Simulation summary

(110)-oriented V₅Sb₄ surface (I4/m), slab thickness = 13.8 Å by hybrid DFT (HSE06) -> density of electronic states g(E) within roughly 0.2 eV on either side of the Fermi level 0.500 states/eV per atom